{"formula": "Cu6ZnO8", "sg": "Fm-3m, no. 225", "case": "Al_Zn defect, 1 in 4", "xc": "r²SCAN", "substitutional energy [eV]": -3.69}